Computed values

Zr9S2(001)/cubic La(100) junction
functional: r2SCAN+rVV10
work of separation: 2.31 J/m²
shortest distance across: 2.89 Å
contact potential: 0.844 eV

P63/mmc PdTe(10-10) on Pnma GeSe(100)
functional: r2SCAN+rVV10
remark: this method failed a lab check: work of separation
work of separation: 0.371 J/m²

intermetallic CaPtGa [No. 198]
functional: r2SCAN meta-GGA
bulk modulus: 65 GPa

P42/mnm IrO2(101) on F-43m CdS(110)
functional: r2SCAN+rVV10
shortest distance across: 2.17 Å
interface dipole: 0.269 eV